Calculated properties

the GeS₂(0001) surface in #154 (9.2 Å film) was studied in PBE, where its conduction band minimum below the vacuum level equals 4.8 eV.
Within PBEsol, a 2D form of Al₂Ga₂Te₂SeS (remark: doubtful) is found to have a conduction band minimum below the vacuum level of 4.1 eV.
Within rev-vdW-DF2, the BaClBr(100) surface in #129 (4.9 Å film) is found to have a conduction band minimum below the vacuum level of 2.6 eV.
A 2D form of InS in #12 (3 layers) was studied in PBEsol+D3(BJ), where its conduction band minimum below the vacuum level equals 4.1 eV.
Within HSE06@PBE, a sheet of InGaTe2 in P63mc (3 layers) (remark: doubtful) is found to have a conduction band minimum below the vacuum level of 3.9 eV.
The (001) surface of ZrTiO4 in P21 (5.1 Å film) was studied in RPBE, where its conduction band minimum below the vacuum level equals 1.5 eV.
The (11-20) surface of Al4P3As in R3m (5.9 Å film) was studied in PBE, where its conduction band minimum below the vacuum level equals 5.1 eV.
the In₂GaAs₂Sb(100) surface in #44 (4.3 Å film) was studied in r2SCAN, where its conduction band minimum below the vacuum level equals 3.6 eV.
Within HSE06@PBE, the AlTaO₄(001) surface in #13 (7.3 Å film) is found to have a conduction band minimum below the vacuum level of 3.0 eV.
the gamma-CsPbBr₃(010) surface (7.0 Å film) was studied in PBE, where its conduction band minimum below the vacuum level equals 3.1 eV.
Within HSE06@PBE, a 2D form of W₂Se₃S in #8 (1 layer) is found to have a conduction band minimum below the vacuum level of 3.3 eV.
Within PBEsol, the (11-20) surface of Ga2AlAs3 in P3m1 (10.1 Å film) is found to have a conduction band minimum below the vacuum level of 4.4 eV.
Within PBE+D3(BJ), a 2D form of TiSn₂S₄Se₂ in #8 (2 layers) (remark: doubtful) is found to have a conduction band minimum below the vacuum level of 5.9 eV.
A 2D form of In₃GaTe₂Se₂ in #8 (2 layers) was studied in PBE+D3(BJ) (remark: doubtful), where its conduction band minimum below the vacuum level equals 4.5 eV.
Within PBEsol, the PbCl2-type BaCl₂(010) surface (9.3 Å film) is found to have a conduction band minimum below the vacuum level of 1.7 eV.
the Zn₃SSeTe(11-20) surface in #156 (8.1 Å film) was studied in PBEsol, where its conduction band minimum below the vacuum level equals 3.7 eV.
Within HSE06@PBE, a 2D form of Li₄OI₂ in #139 (2 layers) is found to have a conduction band minimum below the vacuum level of 1.1 eV.
the zinc-blende BP(110) surface (11.2 Å film) was studied in r²SCAN+D3(BJ), where its conduction band minimum below the vacuum level equals 5.3 eV.
Within PBE, the CdZn₂S₃(100) surface in #119 (7.9 Å film) is found to have a conduction band minimum below the vacuum level of 4.0 eV.
the chalcopyrite AgInSe₂(110) surface (6.4 Å film) was studied in r2SCAN, where its conduction band minimum below the vacuum level equals 4.2 eV.
Within PBE+D3(BJ), the CuPt-ordered GaAlAs₂(11-20) surface (14.0 Å film) is found to have a conduction band minimum below the vacuum level of 4.3 eV.
Within r²SCAN+D3(BJ), a sheet of gamma-GaSe in R3m (4 layers) (remark: doubtful) is found to have a conduction band minimum below the vacuum level of 3.9 eV. Experiment gives GaSe (phase not stated) an electron affinity of 3.35 eV.
A 2D form of BN in #187 (1 layer) was studied in r2SCAN, where its conduction band minimum below the vacuum level equals 0.8 eV. In experiments on BN (cubic, F-43m), the electron affinity is -0.3 eV.
Within PBE, the LaLuO₃(11-20) surface in #156 (7.5 Å film) is found to have a conduction band minimum below the vacuum level of 1.4 eV.